Calculated properties

harmonic transition-state theory on optB88-vdW//rev-vdW-DF2 gives the SiH2Cl2* → SiHCl2* + H* step on Ni-terminated δ-Ni2Si (100) (indexed with b < a < c) bearing a precoverage of 22.9 Ni per square nanometre (1.05 nm² cell) (remark: the same calculation in rev-vdW-DF2 missed its lab check on clean surfaces' barriers; the saddle is mainly another motion than the bond's breaking) a log10 of the reverse rate coefficient in s⁻¹ per surface site at 300 °C, for unit coverages of the reacting species of -3.5 and a log₁₀ of the surface reaction probability per collision from the gas phase at 300 °C of 0.0.

r²SCAN gives Ca migration by the vacancy mechanism in CoSi2 in Fm-3m (on Si's site, paired with a vacancy of Si) (remark: not checked against measurements; an upper bound; activation energies built on it missed their lab check) an activation energy for migration in three dimensions of 3.57 eV.

DD-r2SCAN predicts that the Sc(Al)–Si(Al) complex in Al1 N1 (in its lowest form at each charge) (remark: not checked against measurements) has a lowest diagonal component of the elastic dipole tensor in its principal axes, for charge state -1 and a Fermi level at the valence band edge (positive if it swells the crystal) of 6.1 eV, a middle of the three eigenvalues of the elastic dipole P, charge state q = -1, Fermi level pinned at the VBM, P > 0 for expansion of 13.9 eV and a largest elastic dipole eigenvalue at charge -1, Fermi energy at the valence-band maximum (positive if the lattice expands) of 17.5 eV.

rev-vdW-DF2//r2SCAN+rVV10 predicts that the reaction AsH2C(CH3)3(g) + CH3* → AsHC(CH3)3* + CH4(g) (exchange with a surface group; the molecule's H atom bonds to the surface group's C atom, and the rest of the molecule stays on the surface) at a surface Ga atom on otherwise clean 2×2-reconstructed GaAs(111)A (a neighbouring As bears H, 1.66 nm² cell) (remark: not checked against measurements) has a forward reaction barrier from the adsorbed state of 1.08 eV, a relative energy of the transition state (zero = separated reactants) of 0.34 eV and an E_b,rev referenced to the adsorbed products of 1.50 eV.

HSE06 on r2SCAN geometries (VASP) predicts that Te_C at the (111) intrinsic stacking fault in cubic C in Fd-3m, No. 227 (charge 0, relative to its site in the bulk) (remark: not checked against measurements; a lower structure may be missing) has a site energy at 0.3 Å from the fault center (hexagonal stacking) of -1.113 eV and a site energy at 1.8 Å from the fault center (hexagonal stacking) of -0.390 eV.

binary-encounter-Bethe (BEB) theory on Hartree-Fock orbitals with an ωB97M-V threshold gives gaseous Cr(CO)5(SMe2) (name: pentacarbonyl(dimethyl sulfide)chromium) (remark: not checked against measurements; its ionization threshold is unsure) a σ_ion (total, electron impact, 8 eV) of 0.172 Å², a σ_ion (total, electron impact, 10 eV) of 0.811 Å², a σ_ion (total, electron impact, 12 eV) of 1.58 Å², a σ_ion (total, electron impact, 15 eV) of 2.88 Å², a σ_ion (total, electron impact, 20 eV) of 6.67 Å² and a σ_ion (total, electron impact, 30 eV) of 14.6 Å².

r2SCAN molecular dynamics predicts that the recoil ejection of Mg from the surface of initially bare MgO(100), with O replaced by 2 F at 5.7 per nm² (kick along the outward normal to the Mg atom, which has 3 Mg-O and 2 Mg-F bonds to the surface and lies 2.27 Å below the highest atom, 1.41 nm² cell at 0 K, one trajectory after a recoil of 13.92 eV) has a backward pull on the Mg atom 5.19 fs into the trajectory of 2.90 eV/Å, a backward pull on the Mg atom 10.67 fs into the trajectory of 4.72 eV/Å, a backward pull on the Mg atom 15.71 fs into the trajectory of 5.39 eV/Å, a backward pull on the Mg atom 22.75 fs into the trajectory of 4.55 eV/Å, a backward pull on the Mg atom 31.33 fs into the trajectory of 2.81 eV/Å and a backward pull on the Mg atom 39.81 fs into the trajectory of 1.91 eV/Å.

HISS gives H_i near SiO2 on polar-face 4H-SiC (model 3) (0.1 Å into the amorphous SiO2 from interface 2, the C face, (000-1), of 4H-SiC against SiO2, bonded to 1 C at charge +1, bonded to 1 Si at charge -1) (remark: one site in one model; shallow levels aren't counted; its depth differs with its charge) a stable charge state at the VBM of 4H-SiC of 1 e and a defect charge state with the Fermi level at the conduction band edge of 4H-SiC of -1 e.

r2SCAN-D4//ωB97X-D3(BJ) gives the reactant complex of the gas-phase protolysis Sn(CH3)2F2 + HF → Sn(CH3)F3 + CH4 (singlet) (remark: not checked against measurements) a relative enthalpy at 298 K (vs. separated reactants) of -43.0 kJ mol⁻¹.

optB88-vdW//rev-vdW-DF2 predicts that Al(N(CH3)2)3 adsorbed on Al-terminated θ-CuAl2(001) precovered with 3.3 (Cp) per nm² (1.83 nm² cell) (remark: the same calculation in rev-vdW-DF2 missed its lab check on clean surfaces) has an adsorbate binding energy (negative = attractive) of -1.18 eV.

binary-encounter-Bethe (BEB) theory on G0W0 levels//ωB97X-D3(BJ) gives gaseous C2H4 (name: ethylene) (remark: not checked against measurements) an electron-impact ionization rate constant (Maxwellian EEDF, T_e = 2 eV) of 1e-16 m³/s, an electron-impact ionization rate constant (Maxwellian EEDF, T_e = 3 eV) of 9.4e-16 m³/s, an electron-impact ionization rate constant (Maxwellian EEDF, T_e = 5 eV) of 6.7e-15 m³/s and an electron-impact ionization rate constant (Maxwellian EEDF, T_e = 10 eV) of 3.7e-14 m³/s.

HSE predicts that vanadium (V, which isn't a vacancy) on Ga's site in GaAl3P4 in P-43m (an ordered alloy, with the pure elements as reservoirs) (remark: a hybrid suits this metal reservoir poorly; not checked against measurements) has a defect formation energy at mid-gap of 0.21 eV, a preferred defect charge q with the electron chemical potential at mid-gap of 0.00 e, an energy of formation for net charge 0 with the electron chemical potential at the VBM of 0.21 eV and an energy of formation for net charge -1 with the electron chemical potential at the VBM of 2.09 eV.

RPBE gives diffusion of the pair of substitutional S and a vacancy on Si sites along the coincidence interface of tetragonal MoSi2(110) with TiN(001) (matched at 6:12 surface cells, rotated by 1.7°, TiN strained by 2.7% and -3.8%) (remark: the same calculation in r2SCAN missed its lab check; an idealized interface) an E_m along [-111] of 1.46 eV, an in-plane diffusion barrier ⊥ [-111] of 1.46 eV, a migration barrier along the easiest direction, referenced to bulk of 0.42 eV and a migration barrier in the easiest direction minus the bulk's, plus the segregation energy of -1.59 eV.

DFT-LDA gives a CaTiO3/CaZrO3 superlattice (perovskite structure, (111) orientation) (1 and 1 cation planes in turn, stress-free, space group P21/c, pseudocubic axes a ≤ b ≤ c, single domain at 0 K and fixed strain) (remark: the same calculation in r2SCAN+rVV10 missed its lab check; r2SCAN+rVV10 overestimates undoped CaTiO3's permittivity) a ⟨ε_s⟩ of 50.3, an out-of-plane static dielectric constant of 49.9, a static dielectric constant along a of 56.7, a static relative permittivity along the b axis of 47.1 and a total (ionic + electronic) dielectric constant in the c direction of 47.1.

ωB97X-D3(BJ) gives the gas-phase reaction RhCl3 + CH3SH → Rh(CH3S)Cl2 + HCl (remark: a ground state's spin is unsure) an entropy of activation along the spin-triplet route from free reactants at 298 K (1 bar standard state) of -157.4 J/(mol K) and a ZPE correction to ΔH‡ (triplet surface, relative to separated reactants) of -3.0 kJ mol⁻¹.

DD-RSH-CAM predicts that the point defect Sb(Zn) in tetragonal ordered Mg0.5Zn0.5Se in P-4m2, No. 115 (an ordered alloy) has a transition level ε(2+/3+) measured from the VBM of 0.49 eV, a transition level ε(2+/3+) measured down from the CBM of 3.26 eV, a transition level ε(+/2+) measured from the VBM of 0.96 eV, a transition level ε(+/2+) measured down from the CBM of 2.79 eV, a transition level ε(0/+) measured from the VBM of 2.45 eV and a transition level ε(0/+) measured down from the CBM of 1.30 eV.

DFT-LDA gives wurtzite AlN with B on 8.33% of the cation sites and Y on 8.33% of the cation sites (stress-free, one quasi-random Al40B4Y4N48 cell, uniform polarization reversal through the layered hexagonal structure) a ½ΔP on switching, c-axis component of 132.5 μC/cm2.

r2SCAN+rVV10 gives one Xe atom on free-standing monolayer h-BN with a 13-atom hole (the three rings about one B) whose 9 rim atoms each carry one H (in its physisorption well) a distance from the midplane of the sheet of 1.51 Å, an in-plane distance from the defect centre of 0.20 Å, an atoms-in-molecules (Bader) charge of the xenon atom of 0.02 e, a minimum guest-to-sheet xenon–hydrogen distance r_min of 3.27 Å, a greatest distance by which a membrane atom is displaced of 0.10 Å and a total spin moment M_s of 0.00 Bohr magnetons.

RPBE//r2SCAN+rVV10 predicts that the etch reaction MnCl2(s) + CH3CN(g) → MnCl2(CH3CN)(g) of MnCl2(s) in R-3m (remark: only r2SCAN+rVV10 has a lab check's verdict) has an overall reaction energy per atom removed of 0.26 eV.

B3LYP-D4/C-PCM predicts that the first transition state in the aqueous cleavage of the Ge-Si bond of Ge(SiH3)(OH)F-SiH3 (a cluster model of SiGe) by water (3 further explicit waters, in pure water, associative path; at this point: Ge-O forms and 2 H transfers) has a Ge-Si bond distance (bond to the leaving group) of 2.396 Å, a modulus of the imaginary frequency ω_i of 685 cm⁻¹, a d(Ge–O) of the forming bond of 1.981 Å and a ∠(incoming group···central atom–leaving group) of 98 deg.

PBE0-D3(BJ)/SMD//B3LYP-D4 predicts that the aqueous cleavage of the Si-C bond of Si(OH)3-CH3 (a cluster model of a low-k organosilicate) by OH⁻ (6 further explicit waters, etchant at 1 mol/L, associative path) (remark: this method missed its lab check; the change with temperature is unreliable; B3LYP-D4 and ωB97M-V disagree, so the saddle may be misplaced) has a base-10 logarithm of the per-bond Eyring rate in s⁻¹ at 80 °C and an etchant concentration of 1 mol L⁻¹ of -8.5.

r2SCAN+rVV10 predicts that the band of the symmetric N-C stretch of CH3 bonded to N (mixed with the Si-O stretch of OH bonded to Si; Si-N stretch of N bonded to two C and Si; the lower in wavenumber of 2 such; one mode per cell) at the reacting site after the step O-H* + SiMe2(NMe2)2 → O-SiMe(NMe2)2* + CH4 on SiO2 (amorphous, surface OH: 4.1 nm⁻²) (1.5 nm² cell) (remark: such values missed their lab check in r2SCAN+rVV10; one small patch, and a learned potential made the glass; the product may have lower forms) has a harmonic vibrational wavenumber ν̃ of 963 cm⁻¹.

r2SCAN+rVV10 gives SiF4 adsorbed on fluorinated anatase TiO2(101), with 5.2 terminal F and 5.2 bridging F per nm² (coverage 0.86 per nm², intact) a surface distortion energy of 0.01 eV, an energy cost of distorting the adsorbate from its free geometry to its adsorbed geometry of 0.00 eV, an interaction energy between the distorted adsorbate and distorted surface of -0.31 eV, a nonlocal dispersion contribution to the adsorption energy of -0.18 eV, a ZPE change on adsorption of 0.01 eV and a highest-frequency harmonic mode of the adsorbate of 1029 cm⁻¹.

r2SCAN ΔSCF on HSE06 geometries gives a Si atom (bonded to 4 N at 1.66 to 1.85 Å; 2.8 Å from the defect's centre; 4.5 Å into the amorphous Si3N4 from the other interface) at a Si dangling bond (backed by three N) with Sb in place of the Si (charge +1; spin moment 1 μB; 6.7 Å into the amorphous Si3N4 from the interface) in a stack of Si3N4 with an overlayer of SiO2 (remark: atoms' shifts narrowly missed their lab check; one small model of the interface; the mean of any spin-split line; the frozen core made Si's shifts 12% too large in test molecules) a Si 2p core-level shift with respect to the mean binding energy in the interior of a-Si3N4 without the defect of 0.32 eV.